DFT results

HSE06 run on near-interface Ge vacancy in SiO₂/Si₀.₅Ge₀.₅(001) (Si₀.₅Ge₀.₅ pseudomorphic to Si), 9.0 Å into Si₀.₅Ge₀.₅ from interface no. 2, site having 2 Ge and 2 Si atoms as bonding partners (remark: one site in one model; one charge is only metastable; a nearby site is lower; a lower state of another sort isn't counted; this method missed its lab check) finished: vertical level above valence band of Si0.5Ge0.5 (charge +1 to 0) = 0.00 eV, relaxation energy after the vertical transition (charge +1 to 0) = 0.28 eV, vertical level above valence band of Si0.5Ge0.5 (charge 0 to +1) = -0.54 eV, relaxation energy after the vertical transition (charge 0 to +1) = 0.25 eV, mass-weighted displacement ΔQ between the charge states (+1/0) = 7.5 amu^½ Å
HSE06 run on a Si vacancy near the interface of pseudomorphic Si0.5Ge0.5 on Si(001), 7.5 Å into the Si from interface 1, at a site bonded to 4 Si (remark: one site in one model; one charge is only metastable; this method missed its lab check) finished: vertical level above valence band of Si0.5Ge0.5 (charge +1 to 0) = -0.19 eV, relaxation energy after the vertical transition (charge +1 to 0) = 0.17 eV, mass-weighted displacement ΔQ between the charge states (+1/0) = 5.7 amu^½ Å